Computed values

Pb4SO7 (space group R3)
functional: DFT-HSE06
remark: doubtful: it includes the strain energy of another functional's geometry
heat of formation: -0.5 eV/atom
experiment: Pb4SO7 (phase not stated): formation enthalpy -403 kcal/mol (298 K)